Q: What does MS0 give for Si at the Ge position (site 2 of 3) in Sr2Pd3InGe4 (C222, no. 21) (1 out of 12) (remark: doubtful: it includes the strain energy of another functional's geometry)?
A: The substitution energy is 0.36 eV.

Q: What does optPBE-vdW give for the ZrTiPd (110) surface (I4mm, no. 107) (11.2 Å thick film)?
A: The work function is 4.02 eV.

Task: estimate the HISS result for Li2VGeO5 (P4/nmm, no. 129) (remark: doubtful).
Answer: theoretical widest gap near the Fermi level 4.954 eV

Task: estimate the N12 result for the (110) surface of Ag4CuAl3 (P2/m) (7.4 Å film) (remark: doubtful: it includes the strain energy of another functional's geometry).
Answer: surface energy 0.92 J/m²

Task: estimate the DFT-PBEsol result for Sb at the Hf position in SrHfO3 (R-3c, no. 167) (1 out of 6).
Answer: theoretical widest gap near the Fermi level 2.819 eV and theoretical gap between filled and empty levels 0.162 eV
As measured, undoped SrHfO3 (cubic perovskite, Pm-3m) has a band gap of 6.1 eV.

Task: estimate the DFT-PBEsol result for Pd2Ni5 (R-3m).
Answer: density of states within about 0.4 eV of the Fermi level 1.490 states/eV per atom, spin polarisation near the Fermi level -62.87 % and largest spin moment on one atom 0.750 μB

Q: What does DFT-PBEsol give for ordered Cs0.5K0.5CaSb (P4mm, no. 99)?
A: The hole mass (harmonic mean over directions) is 0.857 m_e.

Q: What does MACE-MPA-0 (machine-learned potential) give for LiRuO3 (R-3c, no. 167)?
A: The elastic constant C44 is 78.93 GPa, the Poisson's ratio (Hill average) is 0.311, the longitudinal speed of sound in a polycrystal is 6.926 km/s, the transverse speed of sound in a polycrystal is 3.624 km/s and the elastic Debye temperature is 559.3 K.

Q: What does hybrid DFT (HSE06) give for the CoNi3 (100) surface (Imm2, no. 44) (6.1 Å thick film) (remark: doubtful: the run may have ended in a false, metastable or unconverged electronic or spin state)?
A: The density of states within about 0.2 eV of the Fermi level is 0.205 states/eV per atom, the spin polarisation near the Fermi level is 26.50 % and the largest spin moment on one atom is 2.310 μB.

Task: estimate the DFT-PBEsol result for the (010) surface of Sc4HfN5 (Immm) (8.9 Å film) (remark: doubtful).
Answer: work function 2.58 eV

Task: estimate the DFT (LDA) result for the wolframite-type ScTaO4 (110) surface (3.7 Å thick film).
Answer: electron affinity 3.44 eV

Q: What does MS0 give for the SrCrF6 (11-20) surface (R-3m, no. 166) (10.7 Å thick film)?
A: The ionization potential is 8.33 eV.

Task: estimate the HISS result for the Li3Tl2Br5 (010) surface (C2/m, no. 12) (8.3 Å thick film).
Answer: theoretical band gap 4.81 eV

Task: estimate the DFT (r2SCAN) result for CaPtGa2 (Cmcm, no. 63).
Answer: volume 19.1 Å³ per atom

Q: What does DFT-PBEsol give for Cd at the Sn position in Ca2SnO4 (Pbam, no. 55) (1 out of 4) (remark: doubtful: the moment doesn't fit the electron count, so bands are partly filled on this k-mesh)?
A: The net spin moment of the cell is 1.328 μB and the largest spin moment on one atom is 0.195 μB.

Task: estimate the BLYP result for the (100) surface of SrRhCoSi2 (I-4m2) (6.0 Å film) (remark: doubtful).
Answer: work function 2.91 eV

Task: estimate the DFT-PBEsol result for a (010)-oriented film of Mg2ZnSi (approximately 8 Å thick, indexed in the ordered unit cell, with Ca on the outermost Mg sites).
Answer: density of states within about 0.2 eV of the Fermi level 0.487 states/eV per atom

Task: estimate the hybrid DFT (HSE06) result for Si substituting for B in CrGaB2O6 (R-3) (1 in 8).
Answer: theoretical gap between filled and empty levels 0.829 eV, net spin moment of the cell 13 μB and largest spin moment on one atom 3.641 μB

Q: What does PBE0 give for alpha-PbO2 (Pbcn, no. 60) (remark: doubtful)?
A: The theoretical widest gap near the Fermi level is 0.884 eV and the theoretical gap between filled and empty levels is 0.884 eV.
When PbO2 (β, P42/mnm) is measured, the optical gap is 1.7 eV.

Task: estimate the GW (G0W0 from PBEsol) result for the (001) surface of In2HfO5 (Cmcm) (10.7 Å film).
Answer: theoretical smallest direct gap 3.919 eV

Q: What does DFT (r2SCAN) give for a neutral Si-on-C antisite defect in SnSi4CGe4 (I-4m2, no. 119) (vs. pure elements, 50 atoms/cell)?
A: The formation energy is -2.74 eV.

Q: What does DFT-PBEsol give for LuScO3 (P6_3/mmc, no. 194)?
A: The lowest optical phonon at the zone centre (negative if imaginary) is 64.87 cm⁻¹, the mean electronic relative permittivity is 4.382, the long-wavelength refractive index (mean over directions) is 2.093 and the birefringence (extraordinary less ordinary index) is 0.009.

Task: estimate the DFT-PBEsol result for a neutral Ti vacancy in TiAl2 (Pmmn) (24-atom cell, Al-rich).
Answer: formation energy 1.71 eV

Task: estimate the DFT (r2SCAN) result for a neutral In-on-Ti antisite defect (site 4 of 4) in Ti6InBi (Amm2, no. 38) (simulation box of 32 atoms).
Answer: density of states within about 0.4 eV of the Fermi level 1.093 states/eV per atom

Task: estimate the MACE-MPA-0 (machine-learned potential) result for a neutral Nb self-interstitial in YNb2Ru3 (P4/mmm, no. 123) (vs. pure elements, 24 atoms/cell).
Answer: formation energy 5.28 eV

Task: estimate the DFT-PBEsol result for the neutral Se vacancy (site 2 of 5) in Cd3Zn3SSe5 (P1, no. 1) (vs. pure elements, 24 atoms/cell).
Answer: formation energy 2.85 eV

Q: What does r²SCAN+SOC give for the ordered LaPtSb0.5P0.5 (11-20) surface (P3m1, no. 156) (8.8 Å thick film) (remark: doubtful: it includes the strain energy of another functional's geometry)?
A: The surface energy is 1.04 J/m².

Task: estimate the hybrid DFT (HSE06) result for the Mg2ZnO3 (100) surface (Cmc2_1, no. 36) (9.8 Å thick film).
Answer: electron affinity 2.37 eV

Task: estimate the DFT-PBEsol result for As substituting for S in MgCu2SiS2Se2 (C2) (1 in 8).
Answer: substitution energy 1.87 eV

Q: What does r²SCAN+D3(BJ)-ATM give for an isolated sheet of CuSe2Cl (P2_1/c, no. 14) (2L)?
A: The ionization potential is 5.70 eV.

Q: What does DFT (r2SCAN) give for the neutral Zn vacancy (site 1 of 7) in ordered Mg0.125Zn0.875O (Cm, no. 8) (vs. pure elements, 32 atoms/cell)?
A: The formation energy is 6.10 eV.

Task: estimate the r²SCAN+D3(BJ) result for the (110) surface of BaSrMgIn (F-43m) (11.7 Å film).
Answer: work function 2.28 eV